Computed values

Crystal & Method & Remark & Thermochemical threshold energy at 0 K [eV] \\
\hline
the gas-phase ion-pair formation e⁻ + GeF3(NH2) → GeF2(NH2)⁺ + F⁻ + e⁻ & PBE0-D3(BJ)//ωB97X-D3(BJ) & not checked against measurements & 10.48 \\
dissociative attachment of a free electron to SiHClBr (gas phase, products SiHBr⁻ and Cl) & PBE0-D3(BJ)//ωB97X-D3(BJ) & not checked against measurements & 2.08 \\
gas-phase DI channel e⁻ + TeOF$_{2}$ → 2e⁻ + TeOF⁺ + F & r²SCAN-D4//ωB97X-D3(BJ) & not checked against measurements & 13.56 \\
the gas-phase dissociative ionization e⁻ + SnF2(OH) → SnF(OH) + F⁺ + 2 e⁻ & ωB97M-V//ωB97X-D3(BJ) & not checked against measurements & 20.11 \\